* ordered In0.75Ga0.25P0.25As0.75 (Pmm2), (001) biaxial strain, ε = -3%: PET-OMAD-S (machine-learned potential) elastic strain energy 12.12 meV/atom, mean in-plane stress σ_∥ (positive = tensile) -2.511 GPa
* CdTiSi2O7 (C2): revPBE electron band mass 2.08 m_0
* Rb4Pd3Ni3S8 (C2): r2SCAN+rVV10 ΔH_f -0.92 eV/atom
* TaW5N6 (P3m1), with the lattice vectors of TaNb5N6: SCAN average DOS within approximately ±0.4 eV of the Fermi level 0.701 states/eV per atom